Simulation summary

NH3* → NH2* + H* on Mo(110) precovered with 2.9 (CH3)3CN/nm² (1.75 nm² cell) was studied in optB88-vdW//rev-vdW-DF2 (remark: the same calculation in rev-vdW-DF2 missed its lab check on clean surfaces' barriers; any barrier to entering the layer is left out), where its ETS relative to the gas-phase reactant equals -0.13 eV. The reaction O-H* + AlMe2(OiPr) → O-AlMe(OiPr)* + CH4 (AlMe2(OiPr) = isopropoxodimethylaluminium) on amorphous HfO2 with 6.7 OH/nm² (1.19 nm² cell) was studied in ωB97M-V//r²SCAN+rVV10 (remark: not checked against measurements; one patch of a glass that a learned potential made), where its adsorbed-product state energy with respect to the isolated reactants equals -3.55 eV, its energy of the separated products relative to the separated reactants equals -3.21 eV, its energy of the separated products relative to the separated reactants, with surface annealing equals -3.50 eV and its energy of desorption of the volatile product equals 0.34 eV.